Calculated properties

ωB97M-V/SMD//B3LYP-D4 gives the first transition state in the aqueous cleavage of the Hf-N bond of HfF3-NH2 (a cluster model of the oxidised surface of a nitride of Hf) by HF with H3O⁺ (3 further explicit waters, etchant at 1 mol/L, its parts already together, a path on which the metal first binds the new group; at this point: Hf-F forms and H transfer) a WBI of the Hf–N bond to the leaving group of 0.42, an IAO partial charge of the central Hf of 1.85 e, an IAO charge q(N) of the leaving atom of -0.77 e and a forming-bond Hf–F Wiberg index of 0.12.